Crystal  Case  Theory  Remark  Result
zinc-blende SiC  substitutional gallium impurity at the carbon site (Ga$_\text{C}$), q = -1, without phonon-carrier scattering  r²SCAN + T-matrix and Boltzmann transport  this method missed its lab check on dopants that give free carriers; the defect's scattering is probably a little low; may not be converged in the phonon mesh  defect density threshold for 10% suppression of κ$_{ph}$ at T = 300 K 2.3e+18 cm^-3; defect density threshold for 50% suppression of κ$_{ph}$ at T = 300 K 5.8e+19 cm^-3
reaction Ru(CF3C(O)CC(CF3)O)(hfac)(CO)2* → Ru(hfac)(CO)2* + CF3C(O)CC(CF3)O* on Ru(0001)  hfac: hexafluoroacetylacetonate  rev-vdW-DF2  this method missed its lab check; close to its periodic image, so may depend on the cell's size  activation energy from the adsorbed reactant 0.89 eV
amorphous InGaZnO_x (In/Ga/Zn molar ratio 1/3/2)  Ga atom (neighbours O at 1.85, 1.88 and 1.89 Å; H at 1.58 Å; nearest metal Zn at 2.91 Å; 1.58 Å from the defect) at interstitial H (charge -1; as H on metal; nearest metals Ga at 1.6 Å, Ga at 2.5 Å, Zn at 2.8 Å, Zn at 2.9 Å and Zn at 3.4 Å)  r²SCAN ΔSCF  not checked against measurements; a learned potential made the glass; usually not the lowest form at this charge; includes a lasting rearrangement of the glass; without the cell's charged background, about 0.2 eV higher per unit of positive charge  Ga 2p core-level binding energy shift relative to the Ga average in the defect-free film -0.52 eV
2-atom tantalum nucleus on the surface of monolayer WS$_2$  adsorbed without reacting with the surface  DFT (PBEsol)  the same calculation in r2SCAN+rVV10 missed its lab check; a much lower form may have been missed; rests on an intact structure that is metastable against reacting with the surface; the heaped form may be barely stable, or a saddle  energy of the heaped or upright form less the flat-lying form 1.35 eV